Computed values

[SevenNet-0 (machine-learned potential)] La2LuScO6 (P-6m2), Cl substituting for O (next to 3 Lu), 1 in 24 (remark: doubtful: the cell, or its vacuum, may be too small for this result): substitution energy = 3.28 eV
[HSE06] tetragonal Ti3Pd5 (No. 123), Cd substituting for Pd (next to 2 Pd and 8 Ti), substituted fraction x = 1/20: substitution energy = 1.35 eV
[LDA] rutile GeO2, Mo substituting for Ge, substituted fraction x = 1/8 (remark: doubtful: it includes the strain energy of another functional's geometry): substitution energy = 0.43 eV
[PBEsol] B-type Sc2O3 (C2/m), Cu substituting for Sc (site 2 of 3), 1 in 12: substitution energy = 8.34 eV
[LDA] tetragonal Ca2Pd3Al4Ge (No. 115), Sr substituting for Ca, substituted fraction x = 1/8 (remark: doubtful: it includes the strain energy of another functional's geometry): substitution energy = 0.14 eV
[r2SCAN] tetragonal Ta4FeCu (No. 124), Al substituting for Fe, substituted fraction x = 1/4: substitution energy = -0.49 eV
[r2SCAN] WPt6Au (P4/mmm), Pd substituting for Au, 1 in 4: substitution energy = -0.24 eV
[vdW-DF3-opt1] tetragonal SrPt2ZnIn (No. 119), Cu substituting for Zn, substituted fraction x = 1/5 (remark: doubtful: it includes the strain energy of another functional's geometry): substitution energy = 0.61 eV
[LDA] monoclinic ScInGa2O6 (No. 8), S substituting for O (next to 3 Ga), substituted fraction x = 1/18 (remark: doubtful: it includes the strain energy of another functional's geometry): substitution energy = 1.90 eV
[PBEsol] β1-Ni3Si, Li substituting for Ni, substituted fraction x = 1/24: substitution energy = 0.39 eV
[vdW-DF3-opt1] skippenite (Bi2Se2Te), Cl substituting for Te, substituted fraction x = 1/7 (remark: doubtful: it includes the strain energy of another functional's geometry): substitution energy = -0.91 eV
[PBEsol] tetragonal SrRu2P2 (No. 139), Ir substituting for Ru, substituted fraction x = 1/10: substitution energy = 0.08 eV
[mBEEF] Nb5Al (C2/m), Cd substituting for Al, 1 in 4 (remark: doubtful: it includes the strain energy of another functional's geometry): substitution energy = 1.24 eV
[HSE06] trigonal SrBi2O6 (No. 162), Hf substituting for Bi, substituted fraction x = 1/6 (remark: doubtful: it includes the strain energy of another functional's geometry): substitution energy = -5.50 eV
[HSE06] orthorhombic Ta5B2Ge (No. 69), Hf substituting for Ta (4-fold site), substituted fraction x = 1/20: substitution energy = 1.25 eV
[N12] CuBC4N4 (P-43m), Cd substituting for Cu, 1 in 4: substitution energy = 2.37 eV
[HSE06] InGa5P2As4 (Pmm2), Cd substituting for Ga (site 1 of 5), 1 in 10 (remark: doubtful: it includes the strain energy of another functional's geometry): substitution energy = 1.63 eV
[optB88-vdW] Sn4S6SeTe (P3m1), Ta substituting for Sn (site 4 of 4), 1 in 16 (remark: doubtful: it includes the strain energy of another functional's geometry): substitution energy = -2.13 eV
[LDA] orthorhombic MoPt2Si3 (No. 26), Sn substituting for Si (next to 1 Mo, 5 Pt and 2 Si), substituted fraction x = 1/12 (remark: doubtful: it includes the strain energy of another functional's geometry): substitution energy = 1.06 eV
[r2SCAN+rVV10] Si3GeSn2 (P3m1), Pb substituting for Si (site 5 of 6), 1 in 18: substitution energy = 0.87 eV
[r2SCAN] orthorhombic In2Al2PAs3 (No. 38), Sn substituting for As (site 1 of 2), substituted fraction x = 1/12: substitution energy = 2.21 eV
[PBEsol] tetragonal IrO2 (No. 136), Ti substituting for Ir, substituted fraction x = 1/8: substitution energy = -6.30 eV
[TM] SrLaCu2Sb2 (P-3m1), K substituting for La, 1 in 4 (remark: doubtful: it includes the strain energy of another functional's geometry): substitution energy = 2.23 eV
[MACE-MPA-0 (machine-learned potential)] fluorite-type NiSi2, Rh substituting for Ni, substituted fraction x = 1/8: substitution energy = -0.57 eV